Simulation summary

Q: What does HSE give for NpSi3 (space group #123) (+2.4% biaxial strain in the (001) plane)?
A: The density of states within about 0.4 eV of the Fermi energy is 0.419 states/eV per atom, the maximum atom-resolved spin moment is 3.258 μ_B, the strain-induced change in total energy is 12.85 meV per atom and the average in-plane normal stress (+ tensile, − compressive) is 4.458 GPa.

Q: What does GGA-PBEsol give for Sc2HfNiCu2Al3 (space group Cm)?
A: The density of states within about 0.4 eV of the Fermi energy is 0.525 states/eV per atom and the relative energy vs. Amm2 ordering is -3.541 meV per atom.